Crystal  Space group  System  Theory  Substitutional energy [eV]
wurtzite mercury sulfide  P6₃mc, no. 186  substitutional In impurity at the Hg site, 1 out of 18  DFT (PBE)  -0.77